| compound | symmetry | method | result |
|---|---|---|---|
| SrCaMoO₅ | P2₁/c, No. 14 | DFT-r2SCAN | ΔHf -2.82 eV/atom |
| NbCuSiSb | Pmmn, No. 59 | r²SCAN+rVV10 | mean atomic volume 17.1 A^3/atom |
| In₂MoO₃ | P-1, No. 2 | DFT-r2SCAN | ΔHf -1.46 eV/atom |
| Ru₂Cu₃ | P-3m1, No. 164 | DFT-r2SCAN | mean atomic volume 12.5 A^3/atom |